DFT results

| formula | symmetry | system | method | result | experiment |
|---|---|---|---|---|---|
| perovskite KNiF3 | Pm-3m | - | G₀W₀@HSE06 | least direct gap within one spin by G0W0 from HSE06 8.84 eV; splitting of the conduction edge between the spins by G0W0 from HSE06 0.00 eV; band gap by G0W0 from HSE06 8.83 eV; splitting of the valence edge between the spins by G0W0 from HSE06 0.00 eV | band gap = 6.2 eV (cubic perovskite, approximate value) |
| KCuH4 | I4/mcm | - | r2SCAN | calculated least direct gap 3.85 eV | - |
| Lu2(O2)3 | P63/mmc | start: r²SCAN | G₀W₀@r2SCAN | least direct gap by G0W0 from r2SCAN 6.40 eV; excess of the least direct gap over the band gap by G0W0 from r2SCAN 0.00 eV | - |
| Cs3SeS2 | P-62m | - | r2SCAN | magnetic moment 0.00 μB per atom | - |
| BaB2O3F2 | P31m | - | r2SCAN | density 4.67 g/cm³; energy above competing phases 16 meV/atom; cohesive energy 6.28 eV/atom | - |
| Zr3O4TeS | P4mm | - | r2SCAN+rVV10 | formation energy -3.00 eV per atom | - |
| CsCuCrF6 | Imma | - | r2SCAN+rVV10 | formation energy -2.77 eV per atom | - |
| K3NiSiO5 | Pc | - | r2SCAN | volume 17.4 Å³ per atom | - |
| VCoNi5 | Cm | double counting: fixed, kelvin: 600 | PBEsol+DMFT at 600 K with a fixed double counting, paramagnetic | paramagnet's gap by DMFT 0.0 eV; mass enhancement by DMFT 1.8; electronic heat capacity coefficient γ by DMFT, per formula unit 34.0 mJ/(mol K²); paramagnet's largest lasting local moment along one axis by DMFT 0.8 μB; largest instantaneous local moment along one axis by DMFT 1.90 μB | - |
| NaLuSi2O4(OH)4 | P1 | - | r2SCAN+rVV10 | volume 9.1 Å³ per atom | - |
| TlInThF6 | Pm | - | HSE06 | calculated band gap 3.44 eV | - |
| Sc2InGa | Pmmm | - | r2SCAN | formation energy -0.57 eV per atom | - |
| Fe3CrO6 | R32 | transition: Néel | r2SCAN+U fit to orders, Monte Carlo | Néel temperature by the fit to orders 595 K | - |
| TbSI | Cmcm | - | PBE | density 4.29 g/cm³; energy above competing phases -26 meV/atom | TbSI (hexagonal): density = 5.11 g/cm³ (X-ray density) |
| RaSn2As2 | R-3m | - | rev-vdW-DF2 | density 6.61 g/cm³; energy above competing phases -73 meV/atom; states at Fermi level 0.02 per eV per atom | - |
| CaCoMnO5 | P-1 | - | PBE+U | largest atomic moment 2.70 μB; magnetisation 0.00 T; lead of parallel spins over the best other order -18 meV per magnetic atom | - |